First-principles data

When a lead dopant on a magnesium site in MgCu5 (F-43m) (1 in 4) is calculated with PBEsol, the DOS near EF (about ±0.4 eV) is 0.344 states/eV per atom.
When Y2Cu3Ga2 (C2/m) is calculated with HSE06, the computed band gap is 0.0 eV.
When the (010) facet of In2GaAl2As5 (Imm2) (4.1 Å film) is calculated with PBEsol, the ionisation energy is 5.3 eV.
When the (001) surface of InTaO4 (C2/m) (19.9 Å film) is calculated with PBEsol, the specific surface energy is 1.1 J/m2.
We ran optB88-vdW on a hafnium dopant on a zirconium site (7-fold site) in Zr5Te4 (I4/m) (1 in 15) and found that its DOS near EF (about ±0.4 eV) is 0.684 states/eV per atom.
When the (10-10) facet of SrAl (P63/mmc) (11.6 Å film) is calculated with LDA (remark: doubtful: it includes the strain energy of another functional's geometry), the specific surface energy is 0.9 J/m2.
We ran r2SCAN on a neutral lithium interstitial defect in BaIrRhO6 (P312) (27-atom cell, from the pure elements) and found that its energy of formation is -2.6 eV.
We ran HSE12 on Sn6SiO8 (F-43m) and found that its computed width of the largest electronic gap close to EF is 2.482 eV and its computed energy separation between the highest filled and lowest empty states is 2.482 eV.